Crystal & Symmetry & Case & Functional & Remark & Result \\
\hline
TiMnIrGe & F-43m & neutral Ti vacancy, 32-atom cell, from the pure elements & PET-OMat-S (machine-learned potential) & - & formation energy 3.20 eV \\
Pt2Cu & Cmcm & - & MS1 & doubtful: it includes the strain energy of another functional's geometry & formation energy -0.11 eV/atom \\
orthorhombic MoS₃SeV & Pmm2 & Mo_V× defect (next to 2 S and 4 Se), 24-atom cell, from the pure elements & r²SCAN+D3(BJ) & - & formation energy -0.03 eV \\
(100) tetragonal GeHgK₂Se₄ surface & I4̄2m & 7.9 Å film & vdW-DF3-opt1 & - & ionization potential 5.68 eV \\
SrLa2S2F4 & I4/mmm & (100) surface, 4.0 Å film & MS0 & - & calculated smallest direct gap 3.954 eV \\
Ta2NbMo3 & P4/mmm & (110) surface, 6.8 Å film & DFT-r2SCAN & - & calculated band gap 0.00 eV \\
MgLaSn6 & P4/mmm & neutral Mg-on-La antisite, 32-atom cell & AM05 & - & density of states within about 0.4 eV of the Fermi level 0.478 states/eV per atom \\
trigonal GeSeSn₂Te₂ & P3m1 & Sn_Te× defect (site 3 of 4), 48-atom cell & DFT-r2SCAN & - & mean outward shift of the defect site's first shell of neighbours -0.152 Å; largest shift of a host atom 0.178 Å \\